Computed values

Task: estimate the PBEsol result for ordered Zn0.25Cd0.75O in P-43m, #215.
Answer: ZnO–CdO mixing energy (F-43m endmembers as reference) 11.55 meV per atom